DFT results

With HSE06-D3(BJ)//r2SCAN+rVV10, we obtain for tetrakis(tert-butoxo)hafnium adsorbed on a full inhibitor layer of (dimethylamino)trimethylsilane (bound by SiMe3(NMe2) + H* → SiC3H9* + C2H7N; 2.5 per nm²), less one molecule per cell, on amorphous HfO2 with 6.7 OH per nm² (1.19 nm² cell) (remark: not checked against measurements; crowded by its periodic images; one patch of a glass that a learned potential made) a molecular ΔE_ads (negative for binding) of -1.46 eV.
Calculations on Mo(C6H6)2 adsorbed on methylated amorphous SiO₂ with 2.8 Si-CH₃/nm² and 1.4 OH/nm² (model of SiOCH) (1.45 nm² cell) with HSE06-D3(BJ)//r2SCAN+rVV10 (remark: not checked against measurements; a structure isn't fully relaxed; one patch of a glass that a learned potential made; the slab may have a lower form) yield a molecular ΔE_ads (negative for binding) of -0.83 eV.